r2SCAN+rVV10 gives In4Sb3As (P-43m, no. 215) an atomic volume of 33 Å3/atom.
DFT-r2SCAN gives ScZrFe4 (F-43m, no. 216) a maximum local magnetic moment of 2.51 μB, a saturation magnetic polarisation J_s of 0.92 T, an absolute DOS spin polarization at E_F of 19 % and a magnetic energy difference ΔE = E_other − E_FM (lowest-energy other order) of 177 meV per magnetic atom.
DD-RSH-CAM with spin-orbit coupling gives Sr2RuH6 (Fm-3m) a calculated VBM–CBM gap of 5.0 eV.
DFT-r2SCAN predicts that Hf3Zr4TiO16 (I-4m2, no. 119) has a compression modulus of 231 GPa.
r2SCAN+rVV10 gives Mg2NiCuSnSb (R3m, no. 160) a ρ_calc of 6.06 g/cm3, an energy above the convex hull of competing phases of 20 meV atom⁻¹, a crystal binding energy relative to isolated atoms of 3.46 eV/atom and a density of states at the Fermi energy of 0.40 per eV per atom.
DFT-r2SCAN predicts that NbO(PO4) (Pna21) has a formation energy from the elements of -2.6 eV/atom.
r2SCAN+U predicts that BaCo(SO4)2 (R-3, no. 148) has an atomic volume of 13 Å3/atom.
r2SCAN+U predicts that FePt2SbO8 (Cmmm, no. 65) has a ρ_calc of 8.75 g/cm3 and an energy above the convex hull of competing phases of 18 meV atom⁻¹.
DFT-r2SCAN predicts that Ti3Nb2C3N2 (P-3m1, no. 164) has a net magnetic moment μ of 0.0 μB per atom.
DFT-r2SCAN predicts that the (20-21) surface of Sc3SiN2 (P63/mmc) has a surface energy σ of 1.5 J m⁻².
a fit to the RPA's screening (on r2SCAN's bands) predicts that Ag2CuPO4 (P1, no. 1) has a range-separation parameter of 1.42 Å⁻¹.
r2SCAN+rVV10 predicts that the (11-20) surface plane of LiAlP2S6 (P-31c, no. 163) has a surface energy σ of 0.5 J m⁻².